{"formula": "yttrium monoselenide (100)/ScRh₃ (100) interface", "xc": "r²SCAN+rVV10", "work of separation [J/m²]": 3.22, "shortest distance across [Å]": 2.89, "contact potential [eV]": -1.79}
{"formula": "NbPtSi on Ga2AsP(001)", "xc": "r²SCAN with HSE06 band edges", "remark": "this method failed its lab check", "electron barrier [eV]": 1.22, "hole barrier [eV]": 0.59}
{"formula": "titanium aluminide (110)/Sb₂AsS₂ (201̄) interface", "xc": "r²SCAN+rVV10", "remark": "this method failed a lab check: work of separation", "work of separation [J/m²]": 1.91}
{"formula": "cubic niobium nitride (100)/dizirconium silicide (001) interface", "xc": "r²SCAN+rVV10", "work of separation [J/m²]": 2.92, "shortest distance across [Å]": 2.23, "contact potential [eV]": -0.88}
{"formula": "molybdenum disilicide (110)/iron diarsenide (010) interface", "xc": "r²SCAN+rVV10", "shortest distance across [Å]": 2.35, "interface dipole [eV]": -0.77}
{"formula": "LaAl0.75Y0.25O3/KNbO3 on SrTiO3(001)", "xc": "a dielectric-dependent hybrid+SOC", "hole barrier from the first layer into the second [eV]": -0.008, "calculated first layer's gap [eV]": 6.404, "calculated second layer's gap [eV]": 2.983}
{"formula": "P4/mmm TiAl(110) on P63/m LaBr3(10-11)", "xc": "r²SCAN+rVV10", "shortest distance across [Å]": 2.55, "interface dipole [eV]": -0.16}
{"formula": "film of dysprosium dihydride (111) on hexagonal silicon nitride (0001)", "xc": "r²SCAN+rVV10 with HSE06 band edges", "remark": "this method failed a lab check: a barrier's change between two metals on one substrate; 4f levels left out", "electron barrier [eV]": 4.24, "hole barrier [eV]": 1.55}